PBEsol+SOC predicts that V3BiSb (R-3m, rhombohedral) has a D(E) averaged from about 0.2 eV below to about 0.2 eV above EF of 1.034 states/eV per atom.